DFT results

O vacancy near the interface of SiO$_2$ on the polar faces of 4H-SiC, 2.6 Å into the amorphous SiO2 from interface 2, the C face, (000-1), of 4H-SiC against SiO2, total charge 0, reaction: Si-Si + H2O → Si-OH + H-Si
functional: DFT-r2SCAN
remark: one path at one site in one model; the top is that of the reactants' approach, before the bond breaks; the bond breaks after this top; not checked against measurements
energy of the transition state relative to the neutral site alone and H2O in the gas: 0.77 eV

regular Hf-O bond near the interface of orthorhombic HfO$_2$(100) on amorphous SiO$_2$, 0.6 Å into the orthorhombic HfO2 from interface 1, total charge 0, reaction: Hf-O + H2O → Hf-OH + H-O
functional: HISS
remark: one path at one site in one model; a route with other bond changes is lower; not checked against measurements
energy of the transition state relative to the neutral site alone and H2O in the gas: 0.35 eV

O-vacancy center near the dielectric/semiconductor interface of HfO$_2$/SiO$_2$/s-Si$_{0.5}$Ge$_{0.5}$(001) (strained to Si), 0.3 Å into the Si0.5Ge0.5 from interface 1, the upper (001) face of Si0.5Ge0.5 against SiO2, total charge 0, reaction: Si-Si + H2O → Si-OH + H-Si
functional: HISS
remark: one path at one site in one model; not checked against measurements
energy of the transition state relative to the neutral site alone and H2O in the gas: 1.95 eV
energy of the final state relative to the neutral site alone and H2O in the gas: 0.11 eV

intact Si–O bond near the interface of HfO$_2$/SiO$_2$ on Si$_{0.75}$Ge$_{0.25}$(001) strained to match Si, 1.7 Å into the amorphous SiO2 from interface 1, the upper (001) face of Si0.75Ge0.25 against SiO2, total charge 0, reaction: among the atoms of Si-O + H2O, a step that breaks Hf-O and O-H and forms O-H and Si-O
functional: HISS
remark: one path at one site in one model; a more direct path may be much lower; an end point may not be fully relaxed; not checked against measurements
energy of the transition state relative to the neutral site alone and H2O in the gas: 1.59 eV

V_O near an interface of HfO$_2$/SiO$_2$/Si(110), 0.5 Å into the amorphous SiO2 from interface 1, the upper (110) face of Si against SiO2, total charge 0, reaction: Si-Si + H2O → Si-OH + H-Si
functional: DFT-r2SCAN
remark: one path at one site in one model; more than one step, with one saddle converged; not checked against measurements
energy of the transition state relative to the neutral site alone and H2O in the gas: 2.84 eV